r²SCAN on HSE06 geometries gives Ag_Si in zinc-blende Si0.5Ge0.5 (F-43m, No. 216) (an ordered alloy, charge +1, spin 1, about Cs symmetry, nucleus: Ge with 4 Si at 2.40 Å, 3.84 Å from the atom with the most spin, mean of 2 alike) (remark: the isotropic part lacks core polarization) an isotropic ⁷³Ge hyperfine constant of -4.26 MHz and an anisotropic ⁷³Ge hyperfine coupling constant b (A∥ = a + 2b) of -1.09 MHz.
HSE06 gives the S_Ge–Al_Ge pair in Ge-I (at the measured lattice, charge 0, spin 1/2, about C3v symmetry, nucleus: Ge with 4 Ge at 2.45 Å, 3.92 Å from the atom with the most spin, mean of 6 alike) (remark: the cell is far too small for this state; sensitive to the k-mesh; rough, as it's sensitive to the k-mesh; the isotropic part lacks core polarization) an isotropic ⁷³Ge hyperfine constant of -19.1 MHz and an anisotropic ⁷³Ge hyperfine coupling constant b (A∥ = a + 2b) of -0.53 MHz.